| Compound | Space group | System | Theory | net spin magnetisation per cell [Bohr magnetons] | Maximum atom-resolved spin moment [Bohr magnetons] |
|---|---|---|---|---|---|
| Mo₂O₈Zr | P3̄m1, trigonal | substitutional arsenic impurity at the molybdenum site, with 16.7% arsenic | rev-vdW-DF2 | 1 | 0.454 |